First-principles data

DFT (LDA) predicts that SnSi5C6 (space group P3m1) has an effective mass of electrons of 0.44 m_e.
CHGNet 0.3.0 (machine-learned potential) predicts that bismuth oxytelluride (space group I4/mmm, No. 139) has a cell volume per atom of 21.0 A^3/atom.
DFT-PBE predicts that Mo1 Ta1 (space group Pm-3m, No. 221) has a DOS near E_F (about ±0.2 eV) of 0.647 states/eV per atom and a mean Fermi velocity ⟨v_F⟩ of 7.355 10⁵ m/s.
revPBE gives Ge1 Ti1 W1 (space group P-62m, No. 189) (-0.5% biaxial strain in the (11-20) plane) a DOS near E_F (about ±0.2 eV) of 0.845 states/eV per atom.
DFT-PBEsol gives ordered ScIn0.5Ga0.5O3 (space group R3, No. 146) (+1.5% biaxial strain in the (0001) plane, other dimensions held) a calculated E_gap of 3.01 eV.
DFT-PBEsol predicts that InNa3O2 (space group Pmmm) has a cell volume per atom of 17.2 A^3/atom.
PET-OMat-S (machine-learned potential) predicts that ordered Hf0.5Zr0.5S2 (space group Pc, No. 7) has an E_f of -1.45 eV/atom.
MACE-MPA-0 (machine-learned potential) predicts that Co2 Fe1 P2 W1 (space group Pmc21, No. 26) (-1.5% biaxial strain in the (001) plane) has a cell volume per atom of 11.2 A^3/atom.
DFT-PBEsol predicts that Al2S3 (space group R-3c) has a calculated minimum direct band gap of 2.664 eV. Experimentally, Al2S3 (P61) has a band gap of 4.1 eV.
DFT-PBE gives PdNi3Si4 (space group Pm) (+3% biaxial strain in the (001) plane) a DOS near E_F (about ±0.2 eV) of 0.256 states/eV per atom.
DFT (LDA) predicts that Co1 Ni1 Si1 (space group Amm2, No. 38) (on the lattice of PtNiSi) has a magnetic moment of 0.26 μB per atom.
PW91 predicts that Pt2GeSi (space group Pmn21) (+1% biaxial strain in the (010) plane) has a density of states at the Fermi level of 0.232 states/eV per atom.